{"formula": "amorphous HfO2 with 6.7 OH per nm²", "case": "reaction Hf(NMe2)4 → HfC8H24N4(H)* (in which the surface's O-H bond parts, with what it took from the surface in brackets; Hf(NMe2)4 = tetrakis(dimethylamido)hafnium) at a full inhibitor layer of 1-hexyne (bound by BuCCH + OH* → C6H9* + H2O; 5.0 per nm²), 1.19 nm² cell", "xc": "rev-vdW-DF2//r²SCAN+rVV10", "remark": "not checked against measurements; a product has no bond to the surface, and might desorb; one patch of a glass that a learned potential made; the inhibitors move aside, over an unknown barrier", "reaction energy with the products still adsorbed, referenced to the separated reactants [eV]": 2.15}